Calculated properties

pristine (010) facet of Pnma NiSi (smallest lattice constant b), Cl atom (bonded to Al, and to Si of the surface) of intact adsorbed AlMe2Cl, θ = 0.89 nm⁻² by r²SCAN ΔSCF on r²SCAN+rVV10 geometries (remark: not checked against measurements; the thin slab distorts; the surface is metastable, as it has a lower form; at best metastable, as a reacted form is lower) → core-level Cl 2p3/2 binding-energy shift (relative to Cl bonded to Al in gaseous AlMe2Cl, after adding the adsorbate-free surface's work function) -1.22 eV, initial-state part of the Cl 2p3/2 shift (relative to Cl bonded to Al in gaseous AlMe2Cl, after adding the adsorbate-free surface's work function) 1.59 eV, final-state (screening) part of the Cl 2p3/2 shift (relative to Cl bonded to Al in gaseous AlMe2Cl, after adding the adsorbate-free surface's work function) -2.81 eV
bare Ru(0001) slab, Cl atom (bonded to Ti, and to Ru of the surface; one of 2 alike) of intact adsorbed TiCl4, θ = 0.99 nm⁻² by r²SCAN ΔSCF on r²SCAN+rVV10 geometries (remark: not checked against measurements) → Cl 2p3/2 core-electron binding energy shift (ΔCEBE) relative to Cl bound to Ti in an isolated TiCl$_{4}$ molecule once the adsorbate-free substrate's work function is added -2.49 eV, initial-state part of BE(Cl 2p3/2) + Φ(adsorbate-free surface) − BE(2p3/2 of Ti-bonded Cl in TiCl$_{4}$ gas) -0.10 eV, Cl 2p3/2 final-state shift (screening part only) vs. Ti-bonded Cl in TiCl$_{4}$(g), after adding the adsorbate-free surface work function -2.39 eV
bare Rh(111), Cl atom (bonded to 3 Rh of the surface; one of 2 alike) of reacted Cl2 (split into 2 × Cl (on Rh)), coverage 1.01 per nm² by PBEsol ΔSCF on r²SCAN+rVV10 geometries (remark: not checked against measurements; other products may be lower) → Cl 2p3/2 XPS chemical shift referenced to Cl bonded to Cl in gas-phase Cl$_{2}$, with the work function of the surface without adsorbate added -3.93 eV
bare Cu(111) slab, Cl atom (in Cl3MoO; bonded to Mo) of reacted MoOCl4 (split into Cl3MoO (on Cu) and Cl (on Cu)), θ = 1.14 nm⁻² by r²SCAN ΔSCF on r²SCAN+rVV10 geometries (remark: not checked against measurements; other products may be lower; a charge-transfer final state, so the main line may lie higher) → Cl 2p3/2 core-electron binding energy shift (ΔCEBE) relative to Cl bound to Mo in an isolated MoOCl$_{4}$ molecule once the adsorbate-free substrate's work function is added -3.30 eV, Cl 2p3/2 final-state shift (screening part only) vs. Mo-bonded Cl in MoOCl$_{4}$(g), after adding the adsorbate-free surface work function -1.96 eV